Calculated properties

| crystal | space group | system | functional | bulk modulus [GPa] |
|---|---|---|---|---|
| Na2CdSe2 | Ibam | - | GGA-PBEsol | 25 |
| SnSi₂Ge₃ | Cm, monoclinic | ordered Cm structure | GFN1-xTB (tight binding) | 72 |
| SnSiO₄ | F-43m, cubic | - | PET-MAD-S 1.6 (machine-learned potential) | 122 |
| Zn₂SbTaAs₄ | Pmm2, orthorhombic | - | MACE-MPA-0 (machine-learned potential) | 63 |
| Fe₂Co₂Ni | I4mm, tetragonal | - | MACE-MPA-0 (machine-learned potential) | 151 |
| Mn₂Fe₅Ni | Amm2, orthorhombic | - | MEAM (force field) | 160 |
| ScInO₃ | C2/m, monoclinic | - | MACE-MPA-0 (machine-learned potential) | 143 |
| GdY₂N₃ | P-3m1, trigonal | - | MACE-MPA-0 (machine-learned potential) | 159 |